First-principles data

HSE06 ΔSCF on r2SCAN+rVV10 geometries predicts that a surface Hf atom (bonded to 6 O, and to F of the adsorbate; 1.1 Å below the adsorbate-free surface's top heavy atom) beside reacted BF3 (split into BF2 (on Hf and O) and F (on Hf)) on HfO2(001) (monoclinic, clean surface) (coverage 0.95 per nm²) (remark: its lab check passed, but had no case like this; the surface is metastable, as it has a lower form; its calibration, in a metal, may not carry over; other products may be lower; less sure for a transition metal in a compound) has a BE(Hf 4f7/2) relative to E_vac of the surface prior to adsorption (single-line experimental calibration) of 22.12 eV.
r2SCAN+rVV10 gives a free-standing (001) film of 6 cation layers cut from polar orthorhombic (Pca21) Hf0.5Zr0.5O2 (polar axis c, Hf and Zr in alternate planes, 1×2 cell, with 2 × (OH⁻ added on the positive face and H⁺ added on the negative face), doped with 1 Ca for Hf and 1 O vacancy per 53 Å² cell, dopants in the middle layers) (remark: not checked against measurements; sensitive to the arrangement of H; the k-mesh can miss a band edge) an ionization potential (IP) on the positive-polarization side of 6.49 eV, an ionisation energy at the polarisation's negative face of 5.94 eV, an EA of the positively polarized surface of 2.48 eV, an electron affinity χ of the negatively poled surface of 1.93 eV and a calculated bandgap (counting any surface states) of 4.01 eV.
PW6B95-D3(BJ)//ωB97X-D3(BJ) predicts that the reactant complex of the gas-phase addition Ta((CH3)3CN)(N(CH3)2)3 + HCl → Ta((CH3)3CNH)(N(CH3)2)3Cl (singlet) (remark: not checked against measurements) has an enthalpy relative to the separated reactants at 298 K of -34.6 kJ mol⁻¹.
HSE06 on r2SCAN geometries gives an In atom (neighbours O at 1.99, 2.02, 2.07 and 2.08 Å; nearest metal In at 3.25 Å; 2.17 Å from the defect) at an O vacancy (charge +2; the missing O was bonded to 3 In; nearest metals In at 1.9 Å, In at 2.0 Å, In at 2.2 Å, In at 3.7 Å and In at 3.9 Å) in amorphous InZnO_x (In/Zn = 5/1) (remark: such values missed their lab check, which had only other elements; a learned potential made the glass) a ¹¹⁵In quadrupole coupling C_Q (eQV_zz/h) of 311 MHz and a quadrupole asymmetry parameter η of 0.76.
binary-encounter-Bethe (BEB) theory on Hartree-Fock orbitals with an ωB97M-V threshold gives gaseous InMe(AsH3) (name: (arsine)(methyl)indium) (remark: this method missed its lab check) a total electron ionization (EI) cross-section maximum of 13.1 Å².
r2SCAN predicts that an O vacancy holding one H (charge 0; as H on metal; the missing O was bonded to 2 Ga and 1 Zn; nearest metals Ga at 1.5 Å, Zn at 2.0 Å, In at 3.0 Å, Zn at 3.2 Å and Zn at 3.3 Å) in amorphous oxide with a metal composition of In:Ga:Zn = 1:1:2 (remark: not checked against measurements; a learned potential made the glass; this form is never the stable one in HSE06) has a standard deviation of the full EPR spectrum due to In, Ga and H hyperfine splittings of 132.3 mT, an rms width of the whole ESR spectrum from In, Ga and H hyperfine coupling with the dominant nucleus omitted of 12.1 mT and a spin participation number divided by the number of atoms in the cell (N ≈ 160) of 0.028.
rev-vdW-DF2 gives the reaction C2H4* → 2 CH2* on Al/Cu-terminated θ-CuAl2(101) (remark: not checked against measurements) a ΔE_rxn (species adsorbed separately) of 0.33 eV.
HSE06 ΔSCF on r2SCAN geometries gives Ag(Zn) in zinc-blende ZnS (F-43m) (charge -1, atom: Zn with 4 S at 2.28 to 2.35 Å, 3.8 Å from the defect) (remark: such values missed their lab check, which had only other elements) a Zn 2p core-level shift (CLS) referenced to the ideal bulk crystal of -0.48 eV.